Computed values

compound  system  functional  remark  result
Kr + Bi system (two neutral atoms in free space)  lowest-energy electronic solution found, vs. two non-interacting atoms  scalar-relativistic LDA  not checked against measurements; lacks spin-orbit coupling, which matters here  interatomic potential at 1.1 Å 181.8 eV; interatomic potential at 1.2 Å 122.5 eV; interatomic potential at 1.3 Å 83.98 eV; interatomic potential at 1.4 Å 58.08 eV; interatomic potential at 1.5 Å 40.33 eV; interatomic potential at 1.6 Å 28.05 eV
tungsten substituting for gallium near the interface of amorphous HfO2 on amorphous InGaZnO4  at a depth of 2.8 Å in amorphous InGaZnO4 from interface 1  HSE06  one site in one model; a metastable level; the glass itself may hold the carrier; this method missed its lab check  ε(+2/+1) − E_VBM, a-InGaZnO4 2.53 eV
SiCl2CH2CHCH2(ads) → SiClCH2CHCH2(ads) + Cl(ads) on Si-terminated RhSi(011) (MnP type, axes b < a < c)  -  rev-vdW-DF2  this method missed its lab check; no saddle, as the path falls straight to the products  maximum energy along the proposed reaction path, relative to the adsorbed reactant 0.04 eV
Rh_5 adsorbed on the (2×2) O(hcp)/Ru(0001) surface at 0.25 ML O coverage  lowest-lying isomer found, unreacted with the support  PBEsol  the same calculation in r2SCAN+rVV10 missed its lab check; rests on an intact structure that is metastable against reacting with the surface  per-atom dissociation energy of the supported cluster into isolated adatoms 0.69 eV; formation energy per metal atom (reference: bulk metal) 1.11 eV; binding energy per atom relative to free atoms (positive = bound) 5.56 eV; energy to split into supported clusters of 3 and 2 atoms 1.20 eV